## CaMgSb (I4/mmm), substitutional hafnium on the calcium site, 1 out of 18
PET-OMat-S (machine-learned potential) results
substitution energy E_sub: 1.71 eV

## Ti2NbSn (P4/mmm), substitutional tantalum on the titanium site, 1 out of 16
rVV10 results
remark: doubtful: it includes the strain energy of another functional's geometry
substitution energy E_sub: 0.43 eV

## stannite copper zinc germanium sulfide, substitutional bismuth on the copper site, 1 out of 10
HSE06 hybrid DFT results
remark: doubtful: it includes the strain energy of another functional's geometry
substitution energy E_sub: 4.51 eV

## Zn3Mo2O9 (P2_1/m), substitutional germanium on the molybdenum site (site 2 of 2), 1 out of 4
HSE06 hybrid DFT results
remark: doubtful: it includes the strain energy of another functional's geometry
substitution energy E_sub: 6.50 eV

## Nb5Si4 (P63/mcm), Pb substituting for Si (8-fold site), 1 in 16
rev-vdW-DF2 results
remark: doubtful: it includes the strain energy of another functional's geometry
substitution energy E_sub: 3.97 eV

## HfSb (P213), Zr substituting for Hf, 1 in 16
HSE06 hybrid DFT results
remark: doubtful: it includes the strain energy of another functional's geometry
substitution energy E_sub: -0.40 eV

## Zr3Ag (Pm-3n), substitutional copper on the silver site, 1 out of 8
vdW-DF2 results
remark: doubtful: it includes the strain energy of another functional's geometry
substitution energy E_sub: -0.01 eV

## SiSn (F-43m), substitutional antimony on the tin site, 1 out of 16
HSE06 hybrid DFT results
remark: doubtful: it includes the strain energy of another functional's geometry
substitution energy E_sub: 1.09 eV

## Ti2AlN (P6_3/mmc), substitutional phosphorus on the nitrogen site, 1 out of 8
DFT-LDA results
remark: doubtful: it includes the strain energy of another functional's geometry
substitution energy E_sub: 4.17 eV

## Co2AlSi2 (P-3m1), Sc substituting for Al, 1 in 9
r2SCAN meta-GGA results
substitution energy E_sub: 0.58 eV

## VSiC2 (P3m1), P substituting for Si (site 2 of 3), 1 in 12
MACE-MPA-0 (machine-learned potential) results
substitution energy E_sub: 0.48 eV

## InBiO4 (P2/c), substitutional gallium on the indium site, 1 out of 4
r2SCAN meta-GGA results
substitution energy E_sub: -0.06 eV

## PdAl (P213), Hf substituting for Pd, 1 in 16
DFT (PBEsol) results
remark: doubtful
substitution energy E_sub: 2.41 eV

## In4AlSb5 (I-4), substitutional cadmium on the aluminum site, 1 out of 4
HSE06 hybrid DFT results
remark: doubtful: it includes the strain energy of another functional's geometry
substitution energy E_sub: 0.85 eV

## MgAl2O4 spinel (Fd-3m), Hg substituting for Al, 1 in 16
r2SCAN meta-GGA results
remark: doubtful
substitution energy E_sub: 10.08 eV

## AuAg2Sn (I-4m2), substitutional cadmium on the gold site, 1 out of 8
BEEF-vdW results
remark: doubtful: it includes the strain energy of another functional's geometry
substitution energy E_sub: 0.46 eV

## La2NbO5 (I4/m), substitutional iron on the niobium site, 1 out of 4
r2SCAN meta-GGA results
remark: doubtful: two programs disagree under PBEsol
substitution energy E_sub: 2.76 eV

## Cd3ZnSe2Te2 (Pm), substitutional copper on the cadmium site (site 2 of 3), 1 out of 12
r2SCAN meta-GGA results
substitution energy E_sub: 1.78 eV

## Ba2MgUO6 (Fm-3m), N substituting for O, 1 in 18
DFT (PBEsol) results
substitution energy E_sub: 5.26 eV

## HfZr3Se6Te2 (Cm), Cl substituting for Se (site 4 of 6), 1 in 24
rVV10 results
substitution energy E_sub: -0.66 eV

## Fe13Ge3 (Pm-3m), substitutional copper on the germanium site, 1 out of 6
MACE-MPA-0 (machine-learned potential) results
substitution energy E_sub: 1.14 eV

## Sc6Si2C (Fm-3m), substitutional tungsten on the scandium site, 1 out of 24
PET-OMAD-S (machine-learned potential) results
substitution energy E_sub: 1.44 eV

## rhombohedral B13C2, substitutional gallium on the boron site (next to 5 B and 1 C), 1 out of 52
HSE06 hybrid DFT results
substitution energy E_sub: 2.02 eV

## Mn2FeCo2Ni7 (P4mm), Li substituting for Mn (next to 12 Ni), 1 in 8
r2SCAN meta-GGA results
substitution energy E_sub: 1.09 eV